Q: What does DFT-r2SCAN give for NaAu$_2$ intermetallic [P6$_3$/mmc, no. 194]?
A: The bulk elastic modulus is 80 GPa.

Task: estimate the r²SCAN+rVV10 result for beryllium nickel oxide (BeNiO$_3$) [R3m, no. 160].
Answer: bulk elastic modulus 102 GPa